First-principles data

Ge5Si (C2), neutral Ge vacancy (site 2 of 6), 48-atom cell by DD-r2SCANH → theoretical gap between filled and empty levels 0.154 eV
La$_3$ZnCd$_2$Ga$_9$ (F222) by MACE-MPA-0 (machine-learned potential) → shear modulus (Hill average) 33.31 GPa, Young's modulus (Hill average) 85.32 GPa, highest zone-centre vibration of the computed cell 234.9 cm⁻¹, energy of mixing from LaZnGa3 and LaCdGa3 in the I-4m2 structure 1.236 meV/atom, Poisson's ratio (Hill average) 0.281, longitudinal speed of sound in a polycrystal 3.972 km/s
Sn$_2$PbGeSeTe$_3$ (Pm) by DFT (r2SCAN) (remark: doubtful: it includes the strain energy of another functional's geometry) → energy of mixing from Sn2Ge2SeTe3 and Sn2Pb2SeTe3 in the R3m structure 10.05 meV/atom
W$_4$AlSe$_8$ (F-43m), (001) surface, 5.1 Å thin film by HSE03 (remark: doubtful: it includes the strain energy of another functional's geometry) → surface energy 0.33 J/m²
Ba2MnPt3Sn4 (P-4m2), neutral Mn-on-Pt antisite (5-fold site), 30-atom cell by DFT (r2SCAN) → mean outward shift of the defect site's first shell of neighbours 0.051 Å, largest shift of a host atom 0.313 Å
LaTaN$_2$O (Fmmm) by hybrid DFT (HSE06) (remark: doubtful) → hole mass (harmonic mean over directions) 2.505 m_e
Y$_3$Ni$_2$AuIn$_3$ (P-62m), (10-10) surface, 19.5 Å thin film by AM05 → work function 2.91 eV
Hf$_2$NbSnS$_8$ (P2/m), two-dimensional (2D) nanosheet, number of layers: 1 by TM → theoretical band gap 0.00 eV
ZrNi$_2$Si, film with its surfaces parallel to the (10-10) planes, about 10 Å thick, orientation given in the ordered crystal's axes, with palladium in place of the outermost nickel by DFT (PBEsol) → mean distance to the nearest neighbour 2.429 Å, height between the outermost atoms 9.258 Å, distance from a replaced site to the nearest atom of the rest of the film 2.435 Å
BaOsF$_6$ (R-3m), substitutional Sr on the Ba site ($\mathrm{Sr_{Ba}}$), site fraction 1/4 by r2SCAN+D3(BJ)-ATM → net spin moment of the cell 8 μB, largest spin moment on one atom 1.209 μB
B19 TiPd by DFT (r2SCAN) → density of states within about 0.4 eV of the Fermi level 1.077 states/eV per atom
Ti$_3$Se (I-4) by SevenNet-l3i5 (machine-learned potential) → volume 16.4 Å³ per atom